- polar Pca2₁ ZrO$_{2}$ with anion-site N at 3.12% and charge-compensating O vacancies at 1.56% of the O sites, (001) film at 0% biaxial strain, Zr32O61N2 cell, lowest unconstrained path found for polarization reversal in 32 formula units: r2SCAN+rVV10 (remark: not checked against measurements; its saddle is one of uniform reversal) polarization switching barrier 32.3 meV per formula unit
- amorphous indium gallium zinc oxide with an atomic ratio of In:Ga:Zn = 3:1:2, In atom (bonded to 6 O; 3.05 Å from the defect) at an O vacancy with one H 3.6 Å away (charge -1; as H on metal; the missing O was bonded to 3 In and 1 Ga; the metals nearest to the vacant site are Zn at 1.5 Å, Ga at 1.6 Å, In at 2.5 Å, Zn at 2.8 Å and Zn at 3.5 Å): DFT-r2SCAN (remark: not checked against measurements; a learned potential made the glass; it may ionize in a larger cell; metals trap two of the electrons, and in HSE06 such forms are almost never as stable as charge +1; without the cell's charged background, about 0.2 eV higher per unit of positive charge; with the core hole its sign may differ) initial-state chemical shift of the In 1s binding energy from its mean in the defect-free film -0.17 eV, In 1s binding energy shift without final-state effects, relative to the same atom in the absence of the defect -0.24 eV
- gas-phase silylation reaction Ta(CH$_{3}$O)$_{5}$ + SiH$_{4}$ → Ta(CH$_{3}$O)$_{4}$(SiH$_{3}$) + CH$_{3}$OH: transition-state theory with Eckart tunneling on ωB97M-V//ωB97X-D3(BJ) (remark: not checked against measurements) log₁₀ of the rate coefficient in cm³ molecule⁻¹ s⁻¹ at 100 °C in the high-pressure limit -32.6, log₁₀ of the rate coefficient in cm³ molecule⁻¹ s⁻¹ at 200 °C in the high-pressure limit -28.5, log₁₀ of the rate coefficient in cm³ molecule⁻¹ s⁻¹ at 300 °C in the high-pressure limit -25.9, log₁₀ of the rate coefficient in cm³ molecule⁻¹ s⁻¹ at 400 °C in the high-pressure limit -24.0
- amorphous indium gallium zinc oxide with an atomic ratio of In:Ga:Zn = 3:2:1, O atom (bonded to 2 In and 1 Ga; 2.75 Å from the defect) at interstitial H (charge -1; as a hydroxyl; nearest metals In at 2.6 Å, Zn at 2.6 Å, In at 2.7 Å, Ga at 2.8 Å and Ga at 3.0 Å): LAK on r2SCAN geometries (remark: such values missed their lab check; a learned potential made the glass; it may ionize in a larger cell; metals trap two of the electrons, and in HSE06 such forms are almost never as stable as charge +1) C_Q(¹⁷O) 5.40 MHz
- transition state for the gas-phase abstraction reaction HfF$_{4}$ + GeH$_{3}$ → HfF$_{3}$ + GeH$_{3}$F, along the doublet reaction coordinate: ωB97X-D3(BJ) breaking Hf–F bond length 2.25 Å, bond order (Mayer) of the Hf–F bond undergoing cleavage 0.27, bond-forming Ge···F distance 1.83 Å, MBO of the forming Ge–F bond 0.65
- single W adatom on Al(111) with Ta in a quarter of its top layer: DFT-PBEsol (remark: the same calculation in r2SCAN+rVV10 missed its lab check on metal adatoms; the adatom is metastable, as it's lower once it enters or rearranges the surface; the added element's arrangement is assumed) E$_{ads}$ (vs. isolated atom, negative = bound) -5.152 eV
- perovskite SrHfO3 with 2 Na for Sr and 1 O vacancy in 8 formula units, lowest arrangement found, stress-free, space group Pm, pseudocubic axes a ≤ b ≤ c: DFT-PBEsol (remark: the same calculation in r2SCAN+rVV10 missed its lab check) frequency of the a-polarised soft phonon 73 cm-1, soft-mode frequency (E ∥ b) 204 cm-1, frequency of the c-polarised soft phonon 89 cm-1, proportion of the ionic dielectric response along a arising from the soft phonon 0.15, relative weight of the soft mode in the phonon part of the permittivity (E ∥ b) 0.16, soft-mode fraction of the ionic dielectric constant along c 0.14
- BaZrO$_{3}$ (Pm$\bar{3}$m, no. 221), cleavage on the (110) plane, cubic perovskite, symmetric cleavage that splits one layer's atoms between the two halves, both faces O-terminated: DFT-r2SCAN (remark: not checked against measurements) relaxed W$_{sep}$ (1×1 cell, total for the two surfaces) 2.79 J/m^2
- polar orthorhombic (Pca21) Hf$_{0.5}$Zr$_{0.5}$O$_{2}$ with Al on 6.25% of the cation sites and Cl on 3.12% of the anion sites, mechanically free, single Hf$_{15}$Zr$_{15}$Al$_{2}$O$_{62}$Cl$_{2}$ SQS, monodomain, long axis as 1, polarization as 3, sign of P taken from the fluorite reference: DFT-HSE06 (remark: not checked against measurements) elastic stiffness constant C$_{44}$ 85 GPa, elastic stiffness constant C$_{55}$ 47 GPa, elastic stiffness constant C$_{66}$ 99 GPa
- gas-phase reaction Si(CH3)2(N(CH3)2)2 + Si(NH2)(OSiH3)3 → Si(CH3)2(NH2)(N(CH3)2) + Si(OSiH3)3(N(CH3)2), second reactant: a molecular model of an amino group on oxide; surface modeled: silicon oxynitride: ωB97M-V//ωB97X-D3(BJ) (remark: not checked against measurements) ΔH$_{rxn}$ at 298 K -0.3 kJ mol⁻¹, ΔG$_{rxn}$ (100 °C, 1 bar) -2.3 kJ mol⁻¹, ΔG$_{rxn}$ (200 °C, 1 bar) -3.1 kJ mol⁻¹, ΔG$_{rxn}$ (300 °C, 1 bar) -3.9 kJ mol⁻¹, ΔG$_{rxn}$ (400 °C, 1 bar) -4.7 kJ mol⁻¹
- amorphous Hf2Si2O5N2, reaction Si-O + H2 → Si-H + H-O of one molecule with one Si-O bond, at one 1.66 Å bond picked as typical, with the attacked Si bonded to 2 O and 2 N, and the leaving O to 1 Si and 2 Hf at angles of 92° and 97° to the bond: r2SCAN+rVV10 (remark: this method missed its lab check on reaction energies; a learned potential made the glass; other bonds change too; the search is unsure in glasses with a metal) change in Gibbs free energy on reaction at 1 bar per gaseous species and 25 °C 2.41 eV, change in Gibbs free energy on reaction at 1 bar per gaseous species and 400 °C 2.92 eV, change in Gibbs free energy on reaction at 1 bar per gaseous species and 900 °C 3.61 eV
- gaseous AlBr3, name: aluminium tribromide: G0W0@ωB97X-D3(BJ)//ωB97X-D3(BJ) (remark: not checked against measurements) binding energy of occupied level 2, counted from the highest, with levels of like energy grouped 11.5 eV, binding energy of occupied level 3, counted from the highest, with levels of like energy grouped 12.2 eV, binding energy of occupied level 4, counted from the highest, with levels of like energy grouped 13.1 eV, binding energy of occupied level 5, counted from the highest, with levels of like energy grouped 15.2 eV, binding energy of occupied level 6, counted from the highest, with levels of like energy grouped 24.4 eV, binding energy of occupied level 7, counted from the highest, with levels of like energy grouped 24.8 eV
- polar Pca2₁ phase of Hf$_{0.5}$Zr$_{0.5}$O$_{2}$ with 12.5 cat.% Gd and compensating vacancies on 3.12% of O sites, in-plane lattice fixed to the polar phase's (111) plane at 0% biaxial strain, most stable orientation of this phase, one Hf$_{14}$Zr$_{14}$Gd$_{4}$O$_{62}$ special quasirandom structure: r2SCAN+rVV10 (remark: not checked against measurements) shortest lattice parameter of the pseudocubic cell 5.095 Å, intermediate pseudocubic lattice constant 5.145 Å, longest pseudocubic lattice constant 5.261 Å
- amorphous In-Zn-O with In:Zn = 1:2, O atom (bonded to 2 In and 2 Zn; 3.70 Å from the defect) at interstitial H (charge -1; as H on metal; nearest metals Zn at 1.6 Å, In at 1.9 Å, Zn at 2.1 Å, Zn at 2.6 Å and Zn at 3.2 Å): DFT-r2SCAN (remark: not checked against measurements; a learned potential made the glass; usually not the lowest form at this charge; without the cell's charged background, about 0.2 eV higher per unit of positive charge; with the core hole its sign may differ) initial-state chemical shift of the O 1s binding energy from its mean in the defect-free film -0.07 eV, O 1s binding energy shift without final-state effects, relative to the same atom in the absence of the defect 0.06 eV
- diamond-cubic Ge (Fd$\bar{3}$m, no. 227), Bi$_{\mathrm{Ge}}$-P$_{\mathrm{Ge}}$ pair, at the measured lattice, charge +1, spin 1/2, about Cs symmetry, nucleus: Bi with 3 Ge at 2.70 Å and 1 P at 2.76 Å, part of the defect, 2.76 Å from the atom with the most spin: DFT-HSE06 (remark: this charge is never the stable one; the isotropic part lacks core polarization) Fermi contact hyperfine coupling of ²⁰⁹Bi 7417 MHz, b for ²⁰⁹Bi (A∥ = a + 2b) 99.4 MHz
- antiparallel bilayer of Bi2SeTe2 in AbCaB CbAcB stacking, stacking order: bottom → top, anions: uppercase: r2SCAN+rVV10 interlayer distance between facing atomic planes 3.180 Å, rigid-layer shear mode frequency 10.0 cm-1, rigid-layer breathing mode frequency 17.2 cm-1
- wurtzite AlN (P63mc), C on N's site, charge +5, C relaxed off the site, like an interstitial beside a vacancy: DFT-HSE06 d(C–N) for the nearest N atom among the neighbours of C and of its original site 1.19 Å, d(C–Al) for the nearest Al atom among the neighbours of C and of its original site 2.02 Å, carbon–aluminum separation (2nd closest Al atom neighbouring C or its initial position) 2.41 Å, interatomic distance between C and the 3rd through 4th nearest of the aluminum atoms neighboring it or its unrelaxed position 3.07 Å, d(C–Al) for the 5th closest Al atom among the neighbours of C and of its initial site 4.29 Å
- beta-Si$_{3}$N$_{4}$, vanadium incorporated on the Si sublattice, charge -2, spin 3/2, about Cs symmetry, nucleus: V with 4 N at 1.98 to 2.00 Å, part of the defect and with the most spin: DFT-HSE06 local spin population from Voronoi analysis 2.498 electrons, s-projected spin magnetization within the atom's PAW sphere 0.016 electrons, PAW-sphere p spin population of the atom 0.032 electrons, d-projected spin magnetization within the atom's PAW sphere 2.379 electrons
- amorphous indium gallium zinc oxide with an atomic ratio of In:Ga:Zn = 1:2:1, O atom (bonded to 1 In, 1 Ga and 1 Zn; 2.76 Å from the defect) at an O vacancy with two H 2.2 and 4.7 Å away (charge +2; as one H on metal and a hydroxyl; the missing O was bonded to 2 In, 1 Ga and 1 Zn; the metals nearest to the vacant site are Zn at 2.0 Å, Ga at 2.1 Å, In at 2.5 Å, In at 2.9 Å and Ga at 3.2 Å): HSE06 on r2SCAN geometries (remark: such values missed their lab check; a learned potential made the glass) C_Q(¹⁷O) 4.53 MHz
- amorphous In-Ga-O with In:Ga = 1:2, Ga atom (with a share of the trapped electrons; neighbours O at 1.82, 1.96 and 2.01 Å; nearest metal In at 2.64 Å; 1.63 Å from the defect) at an O vacancy (charge 0; the missing O was bonded to 2 In and 1 Ga; nearest metals Ga at 1.6 Å, In at 1.7 Å, In at 2.7 Å, In at 2.9 Å and Ga at 3.4 Å): HSE06 ΔSCF on r2SCAN geometries (remark: not checked against measurements; a learned potential made the glass) Ga 2p binding energy relative to the average for gallium in the defect-free film -0.45 eV
- α-quartz SiO$_{2}$ (0001) face, 9.7 geminal silanols per square nanometre, after adding 4.2 HCl units per square nanometre, recoil ejection of HCl from the surface, one trajectory at 0 K in a 1.44 nm² cell, HCl (no covalent bonds to the surface, H 0.93 Å under the highest atom) recoiling as a whole along the outward normal with 0.381 eV: r2SCAN molecular dynamics (remark: may be off, as the trajectory didn't conserve energy well) maximum displacement magnitude among slab atoms when the HCl has just cleared the surface 1.27 Å
- TiO$_{2}$ (α-PbO$_{2}$ prototype, 12 f.u.) with 2 Zn-for-Ti and 4 Sb-for-Ti substitutions, fully optimized lattice, most stable atomic arrangement found: r2SCAN+rVV10 (remark: this method missed its lab check; these methods wrongly put other TiO2 phases below rutile; the α-PbO2-type cell's phonons weren't tested) total energy referenced to the rutile polymorph -2.1 meV per formula unit
- bixbyite In2O3 (Ia-3), Al on In's site next to Ga on In's site, charge +1, spin 1/2, on the In site with 6 O at a mean 2.18 Å and the In site with 6 O at a mean 2.19 Å, about C1 symmetry: PBEsol on HSE06 geometries total spin population on the Al atoms -0.01 electrons, total spin population on the Ga atoms 0.00 electrons, total spin population on the In atoms -0.01 electrons, total spin population on the O atoms 1.02 electrons
- RuAl (Pm$\bar{3}$m, no. 221), randomly placed interstitial B atoms, 6.1 defects per 100 lattice sites: DFT-PBEsol typical B–B NN distance 3.65 Å, typical shortest B–Al distance for each B atom 2.00 Å, typical shortest B–Ru distance for each B atom 2.04 Å, typical Al–Al NN distance 2.92 Å, typical shortest Al–Ru distance for each Al atom 2.55 Å, typical Ru–Ru NN distance 2.90 Å
- reaction of H$_{3}$O⁺(aq) with the ScN model cluster Sc(OH)F(H$_{2}$O)-NHSc(OH)$_{2}$(H$_{2}$O) that hydrolyzes the Sc–N bond, with 3 extra water molecules treated explicitly, 1 mol L⁻¹ etchant, via hydrolysis: ωB97M-V/C-PCM//B3LYP-D4 (remark: this method missed its lab check; the change with temperature is unreliable; the metal has fewer neighbors than in many solids, so may react far more easily than its film; the metal may hold too few waters; ωB97M-V's barriers on metals are below measured ones; forms with a further bridge, which can be much lower, were left out) log10 of the per-bond transition state theory rate in s⁻¹ at 80 °C in 1 M etchant 3.9, log10 of the per-bond transition state theory rate in s⁻¹ at 160 °C in 1 M etchant 5.4
- diffusion of the interstitial B along the coincidence interface of Al3Sc(111) with O-terminated α-quartz SiO2(0001), 3:4 heterointerface supercell, azimuthal angle 30°, misfit strain of 1.7% and 1.7% accommodated in SiO$_{2}$: RPBE (remark: the same calculation in r2SCAN missed its lab check; an idealized interface; some host atoms leave their sites in the lowest form; depends on the coverage, as the displaced atoms near their own image; a lower structure may exist) energy change on moving the defect from bulk Al$_{3}$Sc to the boundary (negative if energetically favourable) -1.79 eV
- InGaZnO4 (P2/m), vanadium (V, which isn't a vacancy) on Ga's site, Ga and Zn ordered in rows, charge 0, spin 1, about Cs symmetry, nucleus: Ga with 5 O at 1.87 to 2.17 Å, 3.32 Å from the atom with the most spin, mean of 2 alike: DD-PBE0 on HSE06 geometries nuclear quadrupole coupling constant (NQCC) of gallium-69 10.3 MHz, local spin population from Voronoi analysis 0.001 electrons
- Ti-substituted 4H-SiC (P63mc, 2.78% of C atoms replaced, dopant density 1.3×10²¹ cm⁻³), periodically repeated neutral dopants, k site coordinated by 4 Si, r2SCAN lattice constants of the pristine host, site symmetry m, no SOC: DFT-r2SCAN (remark: not checked against measurements) theoretical second in-gap impurity band from the bottom, centroid E − E$_{VBM}$ 1.30 eV, theoretical lower edge of the second-lowest in-gap impurity band relative to the valence band maximum 1.19 eV, theoretical top of the next-to-lowest impurity band within the gap, referenced to the VBM 1.41 eV, occupation fraction of the 2nd-lowest gap-state impurity band 100 %, Ti site projection of the second-lowest in-gap defect band 47 %, fraction on the neighbours of Ti of the second-lowest impurity band in the gap 22 %
- shorted metal/AlN/metal structure ((0001)-oriented wurtzite film, Ru(0001) electrodes), 8 cation planes thick, hcp Ru strained to fit the film, abrupt single-domain model, with 1 N added for each outermost cation at its top interface, polarized toward the top interface, planes counted from the interface that the polarization points away from: r2SCAN+rVV10 (remark: not checked against measurements) g(E$_{F}$) for cation layer 7 0.00095 per eV per cation, g(E$_{F}$) for cation layer 8 0.0033 per eV per cation
- 4H-SiC(0001), with one H on each top Si atom, etch step (*C)3Si• + SF4(g) → (*C)3SiF + SF3(g) (the dangling bond taking F from SF4), 0.98 nm² cell: transition-state theory on rev-vdW-DF2//r2SCAN+rVV10 (remark: r2SCAN+rVV10 missed its lab check on barriers; on the hexagonally stacked one of this polytype's two terraces; semilocal DFT tends to lower or remove radicals' barriers) log10 of the rate of passage through the TS in s⁻¹ per free site from the gas-phase reactant at 1 Torr and 25 °C 1.7, log10 of the rate of passage through the TS in s⁻¹ per free site from the gas-phase reactant at 1 Torr and 250 °C 2.1, log10 of the rate of passage through the TS in s⁻¹ per free site from the gas-phase reactant at 1 Torr and 600 °C 2.5, log10(k/s⁻¹) for barrier crossing from the adsorbed state at 25 °C 7.3, log10(k/s⁻¹) for barrier crossing from the adsorbed state at 250 °C 9.8, log10(k/s⁻¹) for barrier crossing from the adsorbed state at 600 °C 11.1
- an N vacancy near the interface of pseudomorphic Al0.25Ga0.75N on GaN(0001), 6.2 Å into the GaN from interface 2, the N face, (000-1), of GaN against Al0.25Ga0.75N, total charge +2, reaction: H in the N vacancy → the vacancy + H on a nearby anion: r2SCAN + harmonic transition-state theory (remark: one path at one site in one model; the products have a lower arrangement; only H's modes are counted; no tunnelling; not checked against measurements) deuterium kinetic isotope effect (k$_{H}$/k$_{D}$) for the backward reaction at 125 °C 4.0, deuterium kinetic isotope effect (k$_{H}$/k$_{D}$) for the backward reaction at 400 °C 2.4
- atomic nitrogen on the bare Re(0001) surface, adsorbate surface density 0.95 × 10¹⁸ m⁻²: rev-vdW-DF2 shortest N-Re bond length between adsorbate and surface 1.96 Å